Computed values

TeS in C2, monoclinic
functional: HSE06+D3(BJ)
calculated band gap: 1.17 eV

cubic perovskite BaMoO3 in Pm-3m
functional: r2SCAN
calculated band gap: 0.00 eV

V₈Co (110) in I4/mmm, tetragonal, thickness t = 12.3 Å
functional: r²SCAN+rVV10
calculated band gap: 0.00 eV

TiNbMo₄Ru₂ (112̄0) in R3̄m, rhombohedral, thickness t = 4.4 Å
functional: r²SCAN+D3(BJ)-ATM
calculated band gap: 0.00 eV